First-principles data

[r2SCAN] Si: the Si(001) surface with 1 Cl and 2 H added, structure 3ee39a: energy relative to the starting structure = -1.49 eV